First-principles data

When VMgAgSO$_{3}$ (P1) is calculated with MACE-MPA-0 (machine-learned potential), the Hill shear modulus is 10.04 GPa, the VRH Young's modulus is 27.02 GPa, the polycrystalline Poisson's ratio ν (Hill average) is 0.346, the longitudinal sound speed in the polycrystalline material is 3.572 km s⁻¹, the transverse wave speed c$_{T}$ in a polycrystalline solid is 1.734 km s⁻¹ and the θ$_{D}$ from the mean sound velocity is 218.5 K.